Simulation summary

We ran PET-OMat-S (machine-learned potential) on LaAu3GaAl [P2/m] and found that its bulk elastic modulus is 97 GPa.

We ran EAM (force field) on Fe6PtNi [P4/mmm] (remark: doubtful: it relaxed to a cell whose proportions differ from the given one's by over 8%) and found that its Hill-averaged shear modulus GH is 79.43 GPa, its Young's modulus (Voigt–Reuss–Hill average) is 209.5 GPa, its C11 is 338.2 GPa, its C12 is 84.24 GPa, its C13 is 164.7 GPa and its C33 is 234.6 GPa.